orthorhombic ordered W₀.₇₅Mo₁.₂₅Ta (Imm2); AM05 (remark: doubtful: it includes the strain energy of another functional's geometry); E_form -0.11 eV atom⁻¹
tetragonal LiCu₂SbS₄ (I4̄); HSE12s; volume 20.3 A^3/atom
tetragonal Al₆MoWCo₄ (I4/mmm); PBEsol (remark: without LO-TO splitting); ω_max(Γ) 397 cm⁻¹
tetragonal tricopper silicide (I4/mmm); r²SCAN; cell parameter a 3.604 Å; lattice parameter c 7.143 Å; density ρ 7.830 g/cm^3; nearest-neighbor distance averaged over all atoms 2.537 Å; closest interatomic contact involving copper 2.537 Å
trigonal Sn₂GeSi₉ (P3m1), [0001] axis strained uniaxially by +2.4%; PBEsol; calculated bandgap 0.00 eV
rhombohedral aluminum monotelluride (R3m), P = 2 GPa; rev-vdW-DF2 (remark: doubtful); lattice thermal conductivity κL along c at 300 K 3.345 W m-1 K-1
Sr2SH2 (P-3m1); PBEsol; hole conductivity effective mass (directional harmonic mean) 0.530 m0; isotropic shear modulus μ (Hill approximation) 28.78 GPa; E_VRH 71.13 GPa; elastic stiffness constant C11 79.67 GPa; elastic stiffness constant C12 23.49 GPa
hexagonal Sc₃Si₅ (P6̄2m); HSE06; calculated bandgap 0.00 eV
rhombohedral MgZrN₂ (R3̄m), -2% (0001) biaxial strain; r²SCAN; cell parameter a 3.148 Å; lattice parameter c 15.48 Å; density ρ 5.381 g/cm^3; nearest-neighbor distance averaged over all atoms 2.216 Å; minimum first-shell coordination distance d_min of Mg 2.256 Å; longest Mg–neighbour distance in the first coordination sphere 2.256 Å
Tl2ZrF6 (P-3m1), at 5 GPa; r²SCAN (remark: without LO-TO splitting); ω_max(Γ) 589 cm⁻¹
monoclinic Sn₅GeS₂Se₂Te₂ (Cm); optB88-vdW (remark: doubtful: the cell and its end members may not have kept one structure); enthalpy of mixing ΔH_mix from the Cm end members Ge₃SSeTe and Sn₃SSeTe 11.76 meV/atom
Y2GaCu3O6 (C2/m); r²SCAN; E_form -2.21 eV atom⁻¹
cubic Ba₂ScFeO₆ (Fm3̄m); PBEsol (remark: not the ground state); compression modulus 160 GPa
BaAgPO4 (I-4); r2SCAN+D3(BJ); effective mass of electrons 0.56 m0
tetragonal Mn₂FeGa (P4/mmm); MACE-MPA-0 (machine-learned potential); E_form -0.08 eV atom⁻¹
NbPdPt (I4mm); HSE06; E_form -0.72 eV atom⁻¹
Al3B3As4Sb2 (P3m1), +0.75% biaxial strain in the (0001) plane; r²SCAN; strain energy 1.251 meV/atom; average in-plane normal stress (+ tensile, − compressive) 1.317 GPa
monoclinic ordered Zr₀.₅Ti₀.₅Te₂ (P2/m); HSE06+D3(BJ); calculated bandgap 0.00 eV
trigonal YAgTe₂ (P3̄m1); PBEsol; isotropic shear modulus μ (Hill approximation) 22.84 GPa; E_VRH 60.58 GPa; elastic stiffness constant C11 86.33 GPa; elastic stiffness constant C12 41.13 GPa; elastic stiffness constant C13 42.60 GPa
BiTe3 (P4/mmm); N12 (remark: doubtful); electronic DOS in a window of about ±0.2 eV centered on the Fermi energy 0.573 states/eV per atom
orthorhombic Ta₂NbAl₉ (Fmmm); MS2; electronic DOS in a window of about ±0.4 eV centered on the Fermi energy 0.176 states/eV per atom
rhombohedral CaYB₂O₆ (R3̄); MACE-MPA-0 (machine-learned potential) (remark: without LO-TO splitting); ω_max(Γ) 1072 cm⁻¹
MnAu2 (I4/mmm); HISS; softest optical mode frequency at q = 0 (negative if unstable) 97.58 cm⁻¹
MgHgO2 (R-3m), +2.4% uniaxial strain along [0001], other dimensions held; mBJ; calculated bandgap 2.82 eV